DFT results

r²SCAN with semicore states predicts that a Ga atom (bonded to 4 O at 1.82 to 1.90 Å) in underdense amorphous InGaZnO4 of density 5.53 g/cm³ (defect-free quenched configuration #8) (remark: such values missed their lab check; a learned potential made the glass) has a nuclear quadrupole coupling constant C_Q of ⁷¹Ga of 23.1 MHz.
HSE06 on r²SCAN geometries predicts that a Ga atom (bonded to 5 O at 1.89 to 2.04 Å) (the lower in coupling of 2 such) in Ga2O3 (amorphous) (defect-free quenched configuration #3) (remark: such values missed their lab check; a learned potential made the glass) has a nuclear quadrupole coupling constant C_Q of ⁷¹Ga of 17.4 MHz.